formula  symmetry  case  theory  remark  result
amorphous InGaZnO_x (In/Ga/Zn molar ratio 1/4/1)  -  O atom (neighbours Ga at 1.82 Å (which has 4 O), Ga at 1.87 Å (5 O), Ga at 2.03 Å (5 O); 2.81 Å from the defect) at an O vacancy (charge 0; the missing O was bonded to 1 In and 2 Ga; nearest metals Ga at 1.8 Å, In at 1.8 Å, Ga at 2.6 Å, Ga at 3.3 Å and Ga at 3.3 Å)  HSE06 on r²SCAN geometries  such values missed their lab check; a learned potential made the glass  ¹⁷O quadrupolar coupling constant C_Q 5.16 MHz; quadrupole asymmetry parameter η 0.53
non-crystalline HfO₂ layer over a non-crystalline In₂O₃ underlayer  -  O atom (bonded to 1 H at 1.02 Å and 3 In at 2.17 to 2.26 Å; bonded to the added H; 3.4 Å into the amorphous In2O3 from the interface) at an O vacancy with added 2 H (charge +4; 5.2 Å into the amorphous In2O3 from the interface) in a stack  HSE06 ΔSCF  atoms' shifts narrowly missed their lab check; one small model of the interface; includes a wider rearrangement of the stack; an unsure alignment; the passivant doesn't stay bonded at the defect  O 1s core-level shift relative to the same atom in the defect-free structure 2.11 eV
rhombohedral BaO₃Ti  #160  Br on the O site (Br_O)  DD-RSH-CAM  this method missed its lab check on levels  full width at half maximum of the emission band at 300 K for hole capture at charge 0 0.79 eV
(-111)-oriented monoclinic HfO₂ after surface hydroxylation (2.3 × 10¹⁴ terminal and 2.3 × 10¹⁴ bridging OH groups/cm²)  -  C atom (bonded to 3 H and C) of intact adsorbed RuCpEt(CO)2, areal coverage of 0.76 per square nanometer  PBEsol ΔSCF on r²SCAN+rVV10 geometries  its lab check passed, but had no case like this  C 1s core-level binding energy (CLBE, from the surface's pre-adsorption vacuum level, aligned to one measured peak) 289.66 eV
Al₃GaP₄  #215  Ta on the Ga site (Ta_Ga), chemically ordered alloy  HSE  -  nearest-neighbour Ta–P distance, charge state +2 2.40 Å; off-centre displacement of the Ta atom at charge +2 0.02 Å; nearest-neighbour Ta–P distance, charge state +1 2.41 Å; off-centre displacement of the Ta atom at charge +1 0.01 Å; nearest-neighbour Ta–P distance, charge state 0 2.44 Å; off-centre displacement of the Ta atom at charge 0 0.01 Å
clean β-Ga₂O₃ (010) surface  -  ordered monolayer of the phosphonic acid C6H7O3P (R-PO(OH)2 → RPO3H* + H*, R = phenyl, H* on a surface anion), molecular coverage 1.46 nm⁻², 1 per periodic cell  r²SCAN+rVV10 on rev-vdW-DF2 geometries  this kind of calculation missed its lab check; such changes were mostly too negative; protons moved, so the layer isn't quite the equation's product  coating-induced work function change Δφ from the vacuum level shift under flat-band conditions 0.75 eV
CdF₂ (111) surface  -  reaction Cd(NMe2)* + F* + Ga(NMe2)3(g) → Cd(NMe2)2* + GaF(NMe2)2(g) at a top Cd atom (originally bonded to 7 F), 1.50 nm^2 surface supercell  RPBE//r²SCAN+rVV10  not checked against measurements; a state may be metastable  energy of reaction for ligand uptake 0.70 eV
4H-SiC  P63mc  N on C's site next to Si on C's site, 4H polytype, charge 0, spin 1/2, on the hexagonal site of C and the quasi-cubic site of C, about Cs symmetry, nucleus: Si with 4 Si at 2.15 to 2.19 Å, part of the defect, 2.17 Å from the atom with the most spin  DD-PBE0 on HSE06 geometries  this charge is never the stable one; rough, as it's sensitive to the k-mesh; the isotropic part lacks core polarization  ²⁹Si a_iso -27.4 MHz; axial component b of the ²⁹Si hyperfine tensor (A∥ = a + 2b) -1.33 MHz
amorphous GaZnO_x (Ga/Zn = 1/1)  -  O atom (bonded to 1 Ga and 2 Zn; 3.21 Å from the defect) at an O vacancy holding one H (charge -1; as H on metal; the missing O was bonded to 1 Ga and 3 Zn; nearest metals Ga at 1.8 Å, Zn at 2.6 Å, Zn at 2.6 Å, Zn at 2.7 Å and Ga at 2.8 Å)  r²SCAN  not checked against measurements; a learned potential made the glass; metals trap two of the electrons; includes a lasting rearrangement of the glass; without the cell's charged background, about 0.2 eV higher per unit of positive charge; with the core hole its sign may differ  initial-state O 1s core-level shift (CLS) from the mean O binding energy in the defect-free film -0.37 eV; defect-induced initial-state shift in the O 1s binding energy of the same atom 0.01 eV
reactant complex of the gas-phase oxygen transfer WCp2 + N2O → WOCp2 + N2  -  spin multiplicity 3  PW6B95-D3(BJ)//ωB97X-D3(BJ)  not checked against measurements; strong spin-orbit coupling is left out  enthalpy relative to the separated reactants at 298 K -10.2 kJ mol⁻¹
bare (0001)-oriented Ru  -  band of the skeletal bend at N bonded to two C and two Ru (mixed with the rock of CH3 bonded to N; the higher in wavenumber of 2 such; one mode per cell) at the reacting site before the step SiMe3* → SiMe2* + Me* (earlier: SiMe3(NMe2) dissociates at its bond to NMe2), supercell cross-section 1.0 nm²  r²SCAN+rVV10  -  relative contribution of the named vibration to the band 52 %
rutile-type SnO₂(110) slab with 4.7 HBr per nm² adsorbed on its originally bare surface  -  removal of one surface atom as H2O(g), 1.29 nm^2 surface supercell  HSE06//r²SCAN+rVV10  not checked against measurements; an upper bound; its electronic state is in doubt; sensitive to the slab's thickness  removal energy at the easiest site found, with any ligands taken from the surface 1.05 eV